First-principles data

Q: What does DFT (PBEsol) give for Au2S (Pn-3m) (at 1 GPa)?
A: The lowest optical phonon frequency at Γ (imaginary shown as negative) is 14.21 cm⁻¹.

Q: What does WC give for Au2 Hf1 (I4/mmm)?
A: The mean density of states in a window of roughly ±0.2 eV centred on E$_{F}$ is 0.507 states/eV per atom and the ⟨v$_{F}$⟩ is 3.076 10⁵ m/s.

Task: estimate the RPA@r²SCAN result for Ru3 Ti1 (Pm-3m).
Answer: E$_{form}$ -0.18 eV per atom

Task: estimate the r2SCAN meta-GGA result for TaAl (P21/m).
Answer: ρ 10.42 g/cm3, average distance from each atom to its closest neighbor 2.698 Å, unit cell dimension a 2.889 Å, unit-cell parameter b 4.489 Å, lattice parameter c 5.161 Å and lattice parameter β (conventional cell) 98.11 °